Computed values

Calculations on an O atom (neighbours In at 2.08 Å (which has 5 O), In at 2.20 Å (6 O), In at 2.29 Å (5 O), In at 2.45 Å (6 O); 2.32 Å from the defect) at an O vacancy (charge +2; the missing O was bonded to 4 In; nearest metals In at 2.5 Å, In at 2.5 Å, In at 2.5 Å, In at 2.7 Å and In at 3.5 Å) in In2O3 (amorphous) (1 eV broadening, energy scale calibrated to ZnO's measured peak) with r²SCAN with a full core hole (remark: not checked against measurements; a learned potential made the glass) yield a peak cross-section of the O K-edge absorption (1st of 3 peaks) of 0.80 Mb, a peak cross-section of the O K-edge absorption (2nd of 3 peaks) of 0.76 Mb and a peak cross-section of the O K-edge absorption (3rd of 3 peaks) of 0.36 Mb.

With LAK with a full core hole on r²SCAN geometries, we obtain for an O atom (of a hydroxyl; neighbours Ga at 1.98 Å (which has 4 O), Zn at 2.25 Å (5 O), In at 2.29 Å (6 O); H at 0.975 Å; 0.97 Å from the defect) at interstitial H (charge +1; as a hydroxyl; nearest metals Ga at 2.4 Å, Zn at 2.6 Å, Zn at 2.7 Å, In at 2.7 Å and Ga at 3.0 Å) in amorphous indium gallium zinc oxide with an atomic ratio of In:Ga:Zn = 2:1:3 (1 eV broadening, energy scale calibrated to ZnO's measured peak) (remark: not checked against measurements; a learned potential made the glass) a peak cross-section of the O K-edge absorption (1st of 2 peaks) of 1.52 Mb and a peak cross-section of the O K-edge absorption (2nd of 2 peaks) of 1.04 Mb.